Q: What does AM05 give for Mg2CaP2O8 (space group P-3) (remark: doubtful)?
A: The directional harmonic mean hole mass ⟨1/mh*⟩⁻¹ is 4.066 m_e.

Q: What does r²SCAN+D3(BJ) give for a nanosheet of Mo2SSeTe2 (space group Cm) (1-layer slab) (remark: doubtful)?
A: The directional harmonic mean hole mass ⟨1/mh*⟩⁻¹ is 1.318 m_e.

Task: estimate the DFT (LDA) result for ScCuOS (space group R-3m).
Answer: directional harmonic mean hole mass ⟨1/mh*⟩⁻¹ 0.813 m_e

Q: What does DFT-PBEsol give for Na2Li2ZrS2O2 (space group C2/m)?
A: The directional harmonic mean hole mass ⟨1/mh*⟩⁻¹ is 0.634 m_e.

Q: What does r²SCAN+D3(BJ) give for BiSb7S12 (space group Pm)?
A: The directional harmonic mean hole mass ⟨1/mh*⟩⁻¹ is 0.735 m_e and the ΔH_mix relative to Sb2S3 (Pnma) and Bi2S3 (Pnma) is 2.497 meV atom⁻¹.

Task: estimate the TASK result for Mg2AgGaS4 (space group I-42m).
Answer: directional harmonic mean hole mass ⟨1/mh*⟩⁻¹ 2.132 m_e

Q: What does rev-vdW-DF2 give for HfZrCl8 (space group P2) (remark: doubtful)?
A: The directional harmonic mean hole mass ⟨1/mh*⟩⁻¹ is 1.820 m_e.

Task: estimate the hybrid DFT (HSE06) result for SnAg2Se3 (space group Cmc21) (remark: doubtful).
Answer: directional harmonic mean hole mass ⟨1/mh*⟩⁻¹ 0.247 m_e

Measurements on CdSe (P63mc) find a hole mass of 0.6 m_e (density-of-states).
Q: What does WC give for sphalerite-type CdSe?
A: The directional harmonic mean hole mass ⟨1/mh*⟩⁻¹ is 0.107 m_e.

Task: estimate the r²SCAN+D3(BJ) result for a nanosheet of PtSnHfSe6 (space group R3) (N = 3 layers).
Answer: directional harmonic mean hole mass ⟨1/mh*⟩⁻¹ 0.466 m_e

Task: estimate the r²SCAN+rVV10 result for Pt3NiO8 (space group P-3m1).
Answer: directional harmonic mean hole mass ⟨1/mh*⟩⁻¹ 2.323 m_e and ΔH_mix relative to NiO2 (P-3m1) and PtO2 (P-3m1) 21.21 meV atom⁻¹

Q: What does TM give for a nanosheet of BiSbTe3 (space group Pmn21) (N = 2 layers) (remark: doubtful)?
A: The directional harmonic mean hole mass ⟨1/mh*⟩⁻¹ is 0.449 m_e.

Q: What does r²SCAN+D3(BJ) give for a nanosheet of kermesite (Sb2OS2) (space group P-1) (N = 2 layers)?
A: The directional harmonic mean hole mass ⟨1/mh*⟩⁻¹ is 1.787 m_e.

Q: What does MS0 give for Zn2HgSe2Te (space group P3m1) (remark: doubtful: the gap is so narrow that the bands may be inverted)?
A: The directional harmonic mean hole mass ⟨1/mh*⟩⁻¹ is 0.077 m_e.

Q: What does DFT (r2SCAN) give for AuAgN2O6 (space group P2) (remark: doubtful)?
A: The directional harmonic mean hole mass ⟨1/mh*⟩⁻¹ is 2.530 m_e.

Task: estimate the DFT (r2SCAN) result for SnBiO2Br (space group Fmm2).
Answer: directional harmonic mean hole mass ⟨1/mh*⟩⁻¹ 1.539 m_e